| Formula | Symmetry | Method | Bulk modulus [GPa] |
|---|---|---|---|
| ordered PdSi0.25Ge0.75 | I4mm | MACE-MPA-0 (machine-learned potential) | 112 |